Simulation summary

Task: estimate the r2SCAN+rVV10 result for monolayer HfS2 on a polar monolayer of α-In2Se3-type Ga2S3 (1×1 on 1×1 cells, the polar layer strained to fit, the polar layer's dipole towards HfS2, which lies on its fourfold side) (remark: not checked against measurements).
Answer: valence band offset (HfS<sub>2</sub> VBM minus polar-layer VBM) -1.054 eV, E<sub>VBM</sub>(HfS<sub>2</sub>) − E<sub>vac</sub>(below the polar layer) -8.272 eV and conduction-band minimum (CBM) energy of HfS<sub>2</sub>, with the vacuum level below the polar layer set to zero -6.666 eV

Task: estimate the ωB97X-D3(BJ) result for gaseous ZrCpF3⁻ (doublet, anion of: (cyclopentadienyl)trifluorozirconium).
Answer: lowest integrated spin density on a single F atom (Hirshfeld partitioning) 0.02 and max. Hirshfeld spin on any one F atom 0.04